DFT results

PBE+D3(BJ) gives Sn4S4Se3Te (space group P3m1) (-1% uniaxial strain along [11-20]) a density of states N(E) averaged over approximately E_F ± 0.4 eV of 0.162 states/eV per atom, an energy relative to the unstrained structure of 0.705 meV atom⁻¹ and an axial stress under uniaxial loading (tensile positive) of -0.846 GPa.
PBE+U predicts that TlVF4 (space group C2/c) has a magnetic moment of 0.33 μB/atom.